Calculated properties

With optB88-vdW, we obtain for the (110) face of Ti₃Mo₄ intermetallic (C2/m) (12.7 Å film) (remark: doubtful: it includes the strain energy of another functional's geometry) a γ_surf of 2.73 J/m^2.

Calculations on the (112̄0) face of SrGaSiH (P3m1) (8.4 Å film) with PBE yield a γ_surf of 0.78 J/m^2.

Calculations on the (010) face of Ti₃SeS₂ (Cm) (9.8 Å film) with PBEsol yield a γ_surf of 1.79 J/m^2.

With PW91, we obtain for the (112̄0) face of indium aluminum selenide (InAlSe₃) (R3c) (10.0 Å film) (remark: doubtful: it includes the strain energy of another functional's geometry) a γ_surf of 0.23 J/m^2.

With r²SCAN, we obtain for the (100) surface of AgInSe2 (P4/nmm) (3.9 Å film) (remark: doubtful: it includes the strain energy of another functional's geometry) a γ_surf of 0.12 J/m^2.

With LDA, we obtain for the (001) surface of orthorhombic CaCl2 (Pnnm) (10.3 Å film) (remark: doubtful: it includes the strain energy of another functional's geometry) a γ_surf of 0.51 J/m^2.

With SCAN, we obtain for the (0001) face of hcp titanium (4.6 Å film) (remark: doubtful: it includes the strain energy of another functional's geometry) a γ_surf of 2.07 J/m^2. Experiment gives Ti (P63/mmc) a mean surface energy of 1.7 J/m².

Calculations on the (001) face of rock-salt sodium bromide (5.9 Å film) with PBE (remark: doubtful: it includes the strain energy of another functional's geometry) yield a γ_surf of 0.10 J/m^2. When the (001) surface of NaBr (Fm-3m) is measured, the surface energy is 0.178 J/m² ((001) face, extrapolated to 0 K, cleavage or contact angle).

With PBE, we obtain for the (112̄0) face of RhCo intermetallic (R3̄m) (5.3 Å film) a γ_surf of 2.22 J/m^2.

Calculations on the (11-20) surface of NiAs-type PtSn (P63/mmc) (6.2 Å film) with PBEsol yield a γ_surf of 1.20 J/m^2.

Calculations on the (10-11) surface of GeSb2Se2Te2 (R-3m) (10.6 Å film) with MACE-MPA-0 (machine-learned potential) yield a γ_surf of 0.08 J/m^2.

With r²SCAN+D3(BJ)-ATM, we obtain for the (010) surface of Al2Cu (Cmcm) (11.7 Å film) a γ_surf of 1.47 J/m^2.

With PBEsol, we obtain for the (100) face of Al₅P₂As₃ (I4̄m2) (5.9 Å film) a γ_surf of 0.93 J/m^2.

Calculations on the (110) face of CsCl-type AlRu (4.2 Å film) with PBEsol (remark: doubtful: it includes the strain energy of another functional's geometry) yield a γ_surf of 2.68 J/m^2.

With PBEsol, we obtain for the (001) surface of MnP-type PdGe (Pnma) (9.3 Å film) a γ_surf of 1.44 J/m^2.

With LDA, we obtain for the (110) surface of TiWSi4 (F222) (4.0 Å film) a γ_surf of 2.25 J/m^2.

With PBEsol, we obtain for the (100) face of Ti₄CN (I4̄m2) (8.3 Å film) a γ_surf of 2.04 J/m^2.

Calculations on the (110) face of CsCl-type MgAu (9.2 Å film) with LDA yield a γ_surf of 1.27 J/m^2.

With SevenNet-l3i5 (machine-learned potential), we obtain for the (001) face of alpha-molybdenum disilicide (I4/mmm) (15.6 Å film) a γ_surf of 1.66 J/m^2.

Calculations on the (010) face of indium gallium aluminum nitride (InGa₄AlN₆) (Cm) (4.9 Å film) with r²SCAN+D3(BJ)-ATM yield a γ_surf of 2.11 J/m^2.

With EAM (force field), we obtain for the (11-20) surface of NiFe (P-6m2) (6.2 Å film) a γ_surf of 1.83 J/m^2.

With r²SCAN, we obtain for the (001) surface of WMo2 (Fmmm) (13.3 Å film) (remark: doubtful: it includes the strain energy of another functional's geometry) a γ_surf of 3.05 J/m^2.

Calculations on the (112̄0) face of titanium tantalum carbide (TiTaC₂) (R3̄m) (4.6 Å film) with PBEsol yield a γ_surf of 4.00 J/m^2.

With r²SCAN+D3(BJ)-ATM, we obtain for the (112̄0) face of magnesium zinc oxide (MgZn₂O₃) (P3m1) (8.2 Å film) a γ_surf of 1.41 J/m^2.